## ZrN (P63/mmc)
DFT-PBE results
mean density of states in a window of roughly ±0.2 eV centred on E<sub>F</sub>: 0.365 states/eV per atom

## Rb3Na2Br5 (I4/mmm), +1.5% biaxial strain in the (001) plane
DFT-PBE results
electron effective mass: 0.39 m₀